Computed values

formula, space group, system, theory, remark, result
Fr2I5Na3 (010), C2/m, film 9.9 angstroms in thickness, DFT-PBEsol, -, mean nearest-neighbor separation 3.183 Å; z_max − z_min of the slab's atomic positions 8.027 Å; smallest interatomic separation 2.961 Å
AlSn4 (001), Ccce, film 6.6 angstroms in thickness, DFT-PBEsol, -, mean nearest-neighbor separation 2.744 Å; z_max − z_min of the slab's atomic positions 4.881 Å; smallest interatomic separation 2.706 Å
Co7Ti6 (10-11), R-3m, film 12.1 angstroms in thickness, DFT-r2SCAN, doubtful, mean nearest-neighbor separation 2.472 Å; z_max − z_min of the slab's atomic positions 11.51 Å; smallest interatomic separation 2.315 Å
AuBiSr (11-20), P63mc, film 7.2 angstroms in thickness, DFT-PBEsol, -, mean nearest-neighbor separation 2.984 Å; z_max − z_min of the slab's atomic positions 5.335 Å; smallest interatomic separation 2.867 Å
Cu3Ni2Y2 (100), C2/m, film 4.4 angstroms in thickness, DFT-r2SCAN, -, mean nearest-neighbor separation 2.460 Å; z_max − z_min of the slab's atomic positions 2.606 Å; smallest interatomic separation 2.278 Å
GaMgSc, -, "slab cut parallel to the (110) plane, ~9 Å thick, outermost Sc replaced by Lu", DFT-PBEsol, -, mean nearest-neighbor separation 2.745 Å; geometric thickness (center to center of the outermost atoms) 6.993 Å; distance from a substituent to the closest unsubstituted atom of the slab 2.797 Å
Y2IrNi, Fm-3m, "(110) surface, 9.5 Å film", DFT-r2SCAN, -, mean nearest-neighbor separation 2.796 Å; z_max − z_min of the slab's atomic positions 7.323 Å; smallest interatomic separation 2.729 Å
AuCMn2 (11-20), R-3m, film 7.2 angstroms in thickness, DFT-PBEsol, -, mean nearest-neighbor separation 2.101 Å; z_max − z_min of the slab's atomic positions 5.670 Å; smallest interatomic separation 1.882 Å
Hf2ZrC2N, P-3m1, "(11-20) surface, 8.1 Å film", DFT-r2SCAN, -, mean nearest-neighbor separation 2.204 Å; z_max − z_min of the slab's atomic positions 6.491 Å; smallest interatomic separation 2.154 Å
Al2S2Se, C2/m, "two-dimensional structure, 1-layer", HSE06+D3, -, mean nearest-neighbor separation 2.289 Å; geometric thickness (center to center of the outermost atoms) 3.141 Å; lattice parameter a 3.542 Å; unit-cell edge length b 6.039 Å
AgNiSr3 (110), C2/m, film 12.0 angstroms in thickness, DFT-r2SCAN, -, mean nearest-neighbor separation 2.842 Å; z_max − z_min of the slab's atomic positions 11.45 Å; smallest interatomic separation 2.223 Å
magnesium silicide (Mg2Si), P4/nmm, "(100) facet, film 10.3 angstroms in thickness", DFT-r2SCAN, -, mean nearest-neighbor separation 2.645 Å; z_max − z_min of the slab's atomic positions 8.642 Å; smallest interatomic separation 2.567 Å
tin monosulfide (SnS), P4/nmm, "(001) facet, film 23.0 angstroms in thickness", DFT-PBEsol, -, mean nearest-neighbor separation 2.615 Å; z_max − z_min of the slab's atomic positions 20.59 Å; smallest interatomic separation 2.593 Å
GaSbTe3, P21/m, "two-dimensional structure, 1-layer", HSE06+D3, -, mean nearest-neighbor separation 2.660 Å; geometric thickness (center to center of the outermost atoms) 8.501 Å; lattice parameter a 4.233 Å; unit-cell edge length b 6.837 Å
InIrNb (10-10), P-62m, film 20.0 angstroms in thickness, DFT-r2SCAN, -, mean nearest-neighbor separation 2.715 Å; z_max − z_min of the slab's atomic positions 18.52 Å; smallest interatomic separation 2.559 Å
CsRbAuCl, R3m, "(11-20) surface, 7.2 Å film", DFT-HSE06, -, mean nearest-neighbor separation 3.364 Å; z_max − z_min of the slab's atomic positions 5.247 Å; smallest interatomic separation 3.220 Å
NbCoGe, Pnma, "(010) surface, 5.6 Å film", DFT-r2SCAN, -, mean nearest-neighbor separation 2.375 Å; z_max − z_min of the slab's atomic positions 4.279 Å; smallest interatomic separation 2.310 Å
Ta5NbW6, Immm, "(001) surface, 6.8 Å film", DFT-r2SCAN, -, mean nearest-neighbor separation 2.761 Å; z_max − z_min of the slab's atomic positions 4.525 Å; smallest interatomic separation 2.751 Å
CaHgO2 (11-20), P63/mmc, film 7.1 angstroms in thickness, DFT-r2SCAN, -, mean nearest-neighbor separation 2.037 Å; z_max − z_min of the slab's atomic positions 5.298 Å; smallest interatomic separation 1.955 Å
strontium titanate (SrTiO3), P21/m, "(100) facet, film 5.4 angstroms in thickness", DFT-r2SCAN, -, mean nearest-neighbor separation 1.934 Å; z_max − z_min of the slab's atomic positions 3.829 Å; smallest interatomic separation 1.719 Å
AgBaPdZn (11-20), R3m, film 11.2 angstroms in thickness, DFT-r2SCAN, -, mean nearest-neighbor separation 2.763 Å; z_max − z_min of the slab's atomic positions 9.501 Å; smallest interatomic separation 2.517 Å
Li2SrSnSe4, I-42m, "(100) surface, 7.0 Å film", DFT-HSE06, -, mean nearest-neighbor separation 2.594 Å; z_max − z_min of the slab's atomic positions 6.588 Å; smallest interatomic separation 2.493 Å
O6Sr3Ti2 (101), I4/mmm, film 11.5 angstroms in thickness, DFT-r2SCAN, -, mean nearest-neighbor separation 2.087 Å; z_max − z_min of the slab's atomic positions 11.05 Å; smallest interatomic separation 1.785 Å
Ir2Si2Sr (100), P4/nmm, film 4.1 angstroms in thickness, DFT-r2SCAN, -, mean nearest-neighbor separation 2.486 Å; z_max − z_min of the slab's atomic positions 2.585 Å; smallest interatomic separation 2.335 Å
HfCrAl4, Pmma, "(001) surface, 6.6 Å film", DFT-r2SCAN, -, mean nearest-neighbor separation 2.671 Å; z_max − z_min of the slab's atomic positions 4.347 Å; smallest interatomic separation 2.582 Å
CaGe2PtSi (100), I4mm, film 17.4 angstroms in thickness, DFT-r2SCAN, -, mean nearest-neighbor separation 2.568 Å; z_max − z_min of the slab's atomic positions 15.64 Å; smallest interatomic separation 2.326 Å
hexagonal potassium bismuthide (0001), P63/mmc, film 5.4 angstroms in thickness, DFT-HSE06, -, mean nearest-neighbor separation 3.619 Å; z_max − z_min of the slab's atomic positions 3.665 Å; smallest interatomic separation 3.573 Å
GeSiTa4, -, "slab cut parallel to the (101) plane, ~8 Å thick, outermost Ge replaced by Ti", DFT-PBEsol, -, mean nearest-neighbor separation 2.589 Å; geometric thickness (center to center of the outermost atoms) 6.825 Å; distance from a substituent to the closest unsubstituted atom of the slab 2.728 Å
BaRh2Zn, R-3m, "(11-20) surface, 6.6 Å film", DFT-r2SCAN, -, mean nearest-neighbor separation 2.603 Å; z_max − z_min of the slab's atomic positions 4.794 Å; smallest interatomic separation 2.467 Å
Ca2O3Zn (100), Cmc21, film 11.2 angstroms in thickness, DFT-HSE06, -, mean nearest-neighbor separation 2.061 Å; z_max − z_min of the slab's atomic positions 9.178 Å; smallest interatomic separation 1.964 Å
Ba3Pd2Ga2, Immm, "(100) surface, 4.3 Å film", DFT-r2SCAN, -, mean nearest-neighbor separation 2.822 Å; z_max − z_min of the slab's atomic positions 3.256 Å; smallest interatomic separation 2.402 Å
BiCuZn (110), F-43m, film 4.4 angstroms in thickness, DFT-r2SCAN, -, mean nearest-neighbor separation 2.526 Å; z_max − z_min of the slab's atomic positions 3.313 Å; smallest interatomic separation 2.409 Å